First-principles data

1. cotunnite-type CaH2 [Pnma]: SCAN computed band-gap energy 3.47 eV
2. VGe2 [I4/mmm]: HSEsol computed band-gap energy 0.00 eV